Simulation summary

formula, space group, method, result
Cs3ScAs2, "Ibam, #72", r2SCAN+rVV10, absolute value of the nuclear quadrupole coupling constant of arsenic 35.2 MHz; highest pure quadrupole resonance frequency of arsenic 17.8 MHz
Sc5Ag, "Cm, #8", r2SCAN, electron occupation of the 3d subshell per scandium atom 1.9; DOS-weighted average of E − E_F over occupied Sc 3d states -0.92 eV; electron occupation of the 4d subshell per silver atom 9.7; DOS-weighted average of E − E_F over occupied Ag 4d states -5.32 eV
Ca2ScNbO6, "P2_1/c, #14", r2SCAN, elastic constant C44 104 GPa; elastic constant C55 89.7 GPa; elastic constant C66 97.5 GPa; elastic constant C15 -1.0 GPa; elastic constant C25 3.8 GPa; elastic constant C35 -7.0 GPa
Sr2Ir2Zn3Ga, "Cm, #8", r2SCAN, spectral reflectance R(λ) at 450 nm 53 %; spectral reflectance R(λ) at 550 nm 58 %; spectral reflectance R(λ) at 633 nm 57 %; spectral reflectance R(λ) at 650 nm 57 %
HfTeS4, P2/m, r2SCAN+rVV10, elastic constant C46 -4.7 GPa
ordered Au2In0.5Ga0.5Bi, "P2/m, #10", r2SCAN, Au 5d partial density of states at the Fermi level per eV per Au atom 0.092; In 5s partial density of states at the Fermi level per eV per In atom 0.14; In 5p partial density of states at the Fermi level per eV per In atom 0.38; Ga 4s partial density of states at the Fermi level per eV per Ga atom 0.097; Ga 4p partial density of states at the Fermi level per eV per Ga atom 0.47; Bi 6s partial density of states at the Fermi level per eV per Bi atom 0.029
Eu3AsSe2, Immm, r2SCAN+rVV10, V/N 27.8 Å^3/atom
HfTiCSb, "P6_3mc, #186", r2SCAN, 400–700 nm absorption cross section per volume of a sphere in water in the small-particle limit 17 μm²/μm³; 700–1350 nm absorption cross section per volume of a sphere in water in the small-particle limit 5.7 μm²/μm³